Compound, Case, Functional, Remark, ¹¹⁵In quadrupolar coupling constant C_Q [MHz], Quadrupolar asymmetry parameter ηQ
amorphous In-Ga-Zn oxide (In:Ga:Zn = 3:2:1), "In atom (with a share of the trapped electrons; neighbours O at 2.12, 2.12, 2.17 and 2.45 Å; nearest metal In at 2.90 Å; 1.69 Å from the defect) at an O vacancy with one H 2.8 Å away (charge -1; as H on metal; the missing O was bonded to 4 In; the metals nearest to the vacant site are In at 1.7 Å, In at 2.0 Å, In at 2.2 Å, In at 2.4 Å and Ga at 3.4 Å)", LAK on r2SCAN geometries, "such values missed their lab check, which had only other elements; a learned potential made the glass; it may ionize in a larger cell; metals trap two of the electrons, and in HSE06 such forms are almost never as stable as charge +1", -160, 0.41